amorphous InGaZnO4 of low density (4.75 g/cm³), O atom (bonded to 2 In and 2 Zn; 3.45 Å from the defect) at an O vacancy (charge 0; the missing O was bonded to 1 In, 1 Ga and 1 Zn; nearest metals In at 1.6 Å, Ga at 1.7 Å, Zn at 1.8 Å, In at 3.7 Å and Zn at 4.0 Å) by LAK on r²SCAN geometries (remark: such values missed their lab check; a learned potential made the glass) → ¹⁷O quadrupole coupling C_Q (eQV_zz/h) 1.81 MHz